Simulation summary

Compound & Space group & Method & Remark & Result & observed \\
\hline
Rb2PtCl3Br3 & R3m & DFT (PBE) & - & G_VRH 5.35 GPa; isotropic Young's modulus in the Voigt–Reuss–Hill (VRH) scheme 13.61 GPa; elastic stiffness coefficient c11 17.57 GPa; elastic stiffness coefficient c12 6.44 GPa; elastic stiffness coefficient c13 5.82 GPa; elastic stiffness coefficient c33 18.22 GPa & - \\
Y3La5O8H8 & P-4m2, no. 115 & MACE-MPA-0 (machine-learned potential) & - & G_VRH 56.27 GPa; isotropic Young's modulus in the Voigt–Reuss–Hill (VRH) scheme 143.2 GPa; highest Γ-point phonon frequency of the simulation cell 1067 cm-1; LaOH–YOH mixing energy (P4/nmm endmembers as reference) 24.94 meV per atom; isotropic Poisson ratio (VRH) 0.273; polycrystalline longitudinal sound velocity 5.846 km s⁻¹ & - \\
zinc blende GaP & - & PET-OMat-S (machine-learned potential) & - & G_VRH 49.73 GPa; isotropic Young's modulus in the Voigt–Reuss–Hill (VRH) scheme 122.2 GPa; elastic stiffness coefficient c11 121.9 GPa; elastic stiffness coefficient c12 51.75 GPa; elastic stiffness coefficient c44 62.83 GPa; isotropic Poisson ratio (VRH) 0.229 & shear modulus = 56.5 GPa, Young's modulus = 142 GPa, C11 = 140.5 GPa (298 K), C12 = 62 GPa (cubic), C44 = 71.6 GPa (293 K), Poisson's ratio = 0.305 (298 K) \\
Al4Sb2AsP & P-42m, no. 111 & PET-OMat-S (machine-learned potential) & - & G_VRH 34.37 GPa; isotropic Young's modulus in the Voigt–Reuss–Hill (VRH) scheme 86.40 GPa; highest Γ-point phonon frequency of the simulation cell 364.0 cm-1; Al4Sb3P–Al4As3P mixing energy (P-43m endmembers as reference) 18.36 meV per atom & - \\
Cd3F2Br3Cl & Fmm2, no. 42 & SevenNet-0 (machine-learned potential) & - & G_VRH 6.63 GPa; isotropic Young's modulus in the Voigt–Reuss–Hill (VRH) scheme 18.28 GPa; highest Γ-point phonon frequency of the simulation cell 423.6 cm-1 & - \\
Ta3NbP4 & C2 & DFT (PBEsol) & doubtful & G_VRH 121.5 GPa; isotropic Young's modulus in the Voigt–Reuss–Hill (VRH) scheme 306.6 GPa; isotropic Poisson ratio (VRH) 0.262; polycrystalline longitudinal sound velocity 6.081 km s⁻¹; polycrystalline shear wave velocity 3.453 km s⁻¹; elastic Debye temperature θ_D 458.6 K & - \\
SnSi2GeO8 & P2, no. 3 & rigid-ion Morse (force field) & doubtful: it relaxed to a cell whose proportions differ from the given one's by over 8% & G_VRH 106.2 GPa; isotropic Young's modulus in the Voigt–Reuss–Hill (VRH) scheme 268.5 GPa; highest Γ-point phonon frequency of the simulation cell 970.4 cm-1; isotropic Poisson ratio (VRH) 0.264; polycrystalline longitudinal sound velocity 7.897 km s⁻¹; polycrystalline shear wave velocity 4.469 km s⁻¹ & - \\
Au2AgNaF8 & I422, no. 97 & PBEsol+D3(BJ) & - & G_VRH 17.20 GPa; isotropic Young's modulus in the Voigt–Reuss–Hill (VRH) scheme 46.12 GPa; highest Γ-point phonon frequency of the simulation cell 547.7 cm-1; isotropic Poisson ratio (VRH) 0.341; polycrystalline longitudinal sound velocity 3.230 km s⁻¹; polycrystalline shear wave velocity 1.587 km s⁻¹ & - \\